Simulation summary

When the monoclinic P21/c phase of ZrO2 with 6.25 cat.% Sc, a compensating O-vacancy site fraction of 1.56% and an uncompensated one of 1.56% (zero pressure, one Zr30Sc2O62 SQS) is calculated with r2SCAN+rVV10 (remark: not checked against measurements), the energy relative to the polar orthorhombic Pca2_1 phase is -28.6 meV per formula unit.
When HfO2, tetragonal, S.G. P42/nmc, cation sites 12.5% Y and 12.5% Nb (zero pressure, one Hf24Y4Nb4O64 SQS) is calculated with DFT-PBEsol (remark: the same calculation in r2SCAN+rVV10 missed its lab check), the energy relative to the polar orthorhombic Pca2_1 phase is 9.9 meV per formula unit.
When (Sc, F)-codoped Pbcn HfO2 with 6.25% of the cations replaced by Sc and 3.12% of the anions by F (zero pressure, one Hf30Sc2O62F2 SQS) is calculated with DFT (LDA) (remark: not checked against measurements), the energy relative to the polar orthorhombic Pca2_1 phase is 129.8 meV per formula unit.
When Zn-doped antipolar orthorhombic Pbca Hf0.5Zr0.5O2 with 3.12% Zn on the cation sites and 1.56% charge-compensating O vacancies on the O sites (zero pressure, one Zr16Hf15ZnO63 SQS) is calculated with DFT (LDA) (remark: not checked against measurements), the energy relative to the polar orthorhombic Pca2_1 phase is -11.1 meV per formula unit.
When Dy-doped antipolar orthorhombic Pbca ZrO2 with 6.25% Dy on the cation sites and 1.56% charge-compensating O vacancies on the O sites (zero pressure, one Zr30Dy2O63 SQS) is calculated with r2SCAN+rVV10 (remark: not checked against measurements), the energy relative to the polar orthorhombic Pca2_1 phase is -8.8 meV per formula unit.
When antipolar orthorhombic (Pbca) Hf0.5Zr0.5O2 co-doped with 12.5 cat.% La and 12.5 cat.% Nb (zero pressure, one Hf12Zr12La4Nb4O64 SQS) is calculated with r2SCAN+rVV10 (remark: not checked against measurements), the energy relative to the polar orthorhombic Pca2_1 phase is -4.5 meV per formula unit.
We ran DFT (LDA) on Pb-doped antipolar orthorhombic Pbca ZrO2 with 9.38% Pb on the cation sites and 4.69% charge-compensating O vacancies on the O sites (zero pressure, one Zr29Pb3O61 SQS) (remark: not checked against measurements) and found that its energy relative to the polar orthorhombic Pca2_1 phase is -9.6 meV per formula unit.
When aluminum and titanium co-doped monoclinic HfO2 (P21/c) on 6.25% and 3.12% of cation sites respectively, with 1.56% of O sites vacant for charge compensation (zero pressure, one Hf29Al2TiO63 SQS) is calculated with DFT-r2SCAN (remark: not checked against measurements), the energy relative to the polar orthorhombic Pca2_1 phase is -54.0 meV per formula unit.
When (Y,Si):ZrO2, tetragonal P42/nmc, 12.5% Y plus 6.25% Si cation-site substitution with compensating vacancies on 3.12% of O sites (zero pressure, one Zr26Y4Si2O62 SQS) is calculated with HSE06 on r2SCAN+rVV10 geometries (remark: the same calculation in r2SCAN+rVV10 missed its lab check), the energy relative to the polar orthorhombic Pca2_1 phase is -72.0 meV per formula unit.
When (Y,Ga):Hf0.5Zr0.5O2, tetragonal P42/nmc, 6.25% Y plus 6.25% Ga cation-site substitution with compensating vacancies on 3.12% of O sites (zero pressure, one Hf14Zr14Y2Ga2O62 SQS) is calculated with HSE06 on r2SCAN+rVV10 geometries (remark: the same calculation in r2SCAN+rVV10 missed its lab check), the energy relative to the polar orthorhombic Pca2_1 phase is -18.7 meV per formula unit.
When yttrium and tantalum co-doped Hf0.5Zr0.5O2, monoclinic P21/c polymorph, 6.25% and 6.25% of cation sites respectively (zero pressure, one Hf14Zr14Y2Ta2O64 SQS) is calculated with DFT-r2SCAN (remark: not checked against measurements), the energy relative to the polar orthorhombic Pca2_1 phase is -49.0 meV per formula unit.
We ran HSE06 on r2SCAN+rVV10 geometries on indium and niobium co-doped ZrO2, monoclinic P21/c polymorph, 3.12% and 3.12% of cation sites respectively (zero pressure, one Zr30InNbO64 SQS) (remark: not checked against measurements) and found that its energy relative to the polar orthorhombic Pca2_1 phase is -58.8 meV per formula unit.
We ran DFT-PBEsol on ZrO2, tetragonal, S.G. P42/nmc, cation sites 12.5% La and 12.5% Nb (zero pressure, one Zr24La4Nb4O64 SQS) (remark: the same calculation in r2SCAN+rVV10 missed its lab check; the polar phase is strongly distorted) and found that its energy relative to the polar orthorhombic Pca2_1 phase is -41.7 meV per formula unit.
We ran DFT-PBEsol on HfO2, tetragonal, S.G. P42/nmc, cation sites 6.25% Al and 6.25% Nb (zero pressure, one Hf28Al2Nb2O64 SQS) (remark: the same calculation in r2SCAN+rVV10 missed its lab check; the tetragonal cell is distorted, and is tetragonal only on average) and found that its energy relative to the polar orthorhombic Pca2_1 phase is 24.3 meV per formula unit.
When the P21/c monoclinic phase of HfO2 with Ba dopants at 9.38% of cation sites and charge-neutralizing O vacancies at 4.69% of sites (zero pressure, one Hf29Ba3O61 SQS) is calculated with DFT-PBEsol (remark: not checked against measurements; a more distorted form of the stress-free polar phase is lower), the energy relative to the polar orthorhombic Pca2_1 phase is -56.0 meV per formula unit.
When (Y,Si):ZrO2, tetragonal P42/nmc, 6.25% Y plus 3.12% Si cation-site substitution with compensating vacancies on 1.56% of O sites (zero pressure, one Zr29Y2SiO63 SQS) is calculated with DFT (LDA) (remark: the same calculation in r2SCAN+rVV10 missed its lab check), the energy relative to the polar orthorhombic Pca2_1 phase is -45.6 meV per formula unit.
We ran HSE06 on r2SCAN+rVV10 geometries on La/F co-substituted tetragonal HfO2 of space group P42/nmc, with La on 6.25% of cation sites and F on 3.12% of anion sites (zero pressure, one Hf30La2O62F2 SQS) (remark: the same calculation in r2SCAN+rVV10 missed its lab check) and found that its energy relative to the polar orthorhombic Pca2_1 phase is 57.7 meV per formula unit.
When lanthanum and niobium co-doped ZrO2, monoclinic P21/c polymorph, 3.12% and 3.12% of cation sites respectively (zero pressure, one Zr30LaNbO64 SQS) is calculated with DFT (LDA) (remark: not checked against measurements), the energy relative to the polar orthorhombic Pca2_1 phase is -30.8 meV per formula unit.
We ran r2SCAN+rVV10 on lanthanum and aluminum co-doped monoclinic HfO2 (P21/c) on 3.12% and 3.12% of cation sites respectively, with 1.56% of O sites vacant for charge compensation (zero pressure, one Hf30LaAlO63 SQS) (remark: not checked against measurements) and found that its energy relative to the polar orthorhombic Pca2_1 phase is -25.3 meV per formula unit.
We ran DFT-r2SCAN on the antipolar Pbca phase of Hf0.5Zr0.5O2 with 18.8% Sn substitution on the cation sublattice (zero pressure, one Hf13Zr13Sn6O64 SQS) (remark: not checked against measurements) and found that its energy relative to the polar orthorhombic Pca2_1 phase is -1.7 meV per formula unit.
We ran DFT (LDA) on HfO2:Si (3.12 cat%) in the monoclinic P21/c phase (zero pressure, one Hf31SiO64 SQS) (remark: not checked against measurements) and found that its energy relative to the polar orthorhombic Pca2_1 phase is -48.8 meV per formula unit.
We ran DFT-PBEsol on the monoclinic P21/c phase of HfO2 with 6.25% substitutional Mo on the cation sublattice, compensated by vacancies on 3.12% of the same sublattice (zero pressure, one Hf29Mo2O64 SQS) (remark: not checked against measurements) and found that its energy relative to the polar orthorhombic Pca2_1 phase is -62.5 meV per formula unit.
We ran DFT-r2SCAN on m-HfO2 (P21/c) with Si on 6.25% of cation sites, dopants filling adjacent cation planes in turn normal to the polar-phase b axis (fully relaxed Hf30Si2O64 supercell) (remark: not checked against measurements) and found that its energy relative to the polar orthorhombic Pca2_1 phase is -28.3 meV per formula unit.
We ran HSE06 on r2SCAN+rVV10 geometries on Hf0.5Zr0.5O2 in the tetragonal P42/nmc structure with Yb replacing 6.25% of the cations, charge-balanced by vacancies on 1.56% of the O sites (zero pressure, one Hf15Zr15Yb2O63 SQS) (remark: the same calculation in r2SCAN+rVV10 missed its lab check) and found that its energy relative to the polar orthorhombic Pca2_1 phase is 24.6 meV per formula unit.
When non-polar orthorhombic (Pbcn) HfO2 with Sm on 6.25% of the cation sites and compensating vacancies on 1.56% of the O sites (stress-free, one quasi-random Hf30Sm2O63 cell) is calculated with DFT-r2SCAN (remark: not checked against measurements), the energy relative to the polar orthorhombic Pca2_1 phase is 49.7 meV per formula unit.
When Lu-doped antipolar orthorhombic Pbca HfO2 with 6.25% Lu on the cation sites and 1.56% charge-compensating O vacancies on the O sites (zero pressure, one Hf30Lu2O63 SQS) is calculated with DFT (LDA) (remark: not checked against measurements), the energy relative to the polar orthorhombic Pca2_1 phase is -14.3 meV per formula unit.
When m-phase ZrO2 (P21/c), Ge dopant at 3.12% of cation sites, non-charge-compensated O vacancies at 3.12% of O sites (zero pressure, one Zr31GeO62 SQS) is calculated with DFT-r2SCAN (remark: not checked against measurements), the energy relative to the polar orthorhombic Pca2_1 phase is -40.0 meV per formula unit.
We ran HSE06 on r2SCAN+rVV10 geometries on antipolar orthorhombic (Pbca) Hf0.5Zr0.5O2 with Ti on 12.5% of the cation sites (stress-free, one quasi-random Hf14Zr14Ti4O64 cell) (remark: not checked against measurements) and found that its energy relative to the polar orthorhombic Pca2_1 phase is -1.2 meV per formula unit.
When ZrO2 in the tetragonal P42/nmc structure with Mn replacing 9.38% of the cations, charge-balanced by vacancies on 4.69% of the O sites (zero pressure, one Zr29Mn3O61 SQS) is calculated with r2SCAN+rVV10 (remark: this method missed its lab check; a more distorted form of the stress-free polar phase is lower; an electronic state is unsure), the energy relative to the polar orthorhombic Pca2_1 phase is -37.3 meV per formula unit.
We ran DFT-PBEsol on monoclinic (P21/c) ZrO2 with La on 3.12% of the cation sites, Ga on 3.12% of the cation sites and compensating vacancies on 1.56% of the O sites (stress-free, one quasi-random Zr30LaGaO63 cell) (remark: not checked against measurements) and found that its energy relative to the polar orthorhombic Pca2_1 phase is -34.2 meV per formula unit.
We ran DFT-r2SCAN on ZrO2, tetragonal, S.G. P42/nmc, cation sites 6.25% La and 6.25% Ta (zero pressure, one Zr28La2Ta2O64 SQS) (remark: the same calculation in r2SCAN+rVV10 missed its lab check) and found that its energy relative to the polar orthorhombic Pca2_1 phase is 9.5 meV per formula unit.
When HfO2 (monoclinic, P21/c) with an overall Al cation-site occupancy of 6.25%, a compensating O-site vacancy fraction of 1.56% and dopants filling in sequence consecutive cation planes parallel to the polar phase's ac plane (fully relaxed Hf30Al2O63 supercell) is calculated with DFT-r2SCAN (remark: not checked against measurements), the energy relative to the polar orthorhombic Pca2_1 phase is -58.7 meV per formula unit.